compound & space group & method & crystallographic density D$_{x}$ [g/cm^3] & cohesive energy (E$_{coh}$) [eV/atom] & experiment \\
\hline
GeS$_{2}$ & P4$_{2}$/nmc & r²SCAN+rVV10 & 3.42 & 3.78 & GeS2 (phase not stated): density = 2.942 g/cm³, cohesive energy = 3.63 eV per atom (heats of formation) \\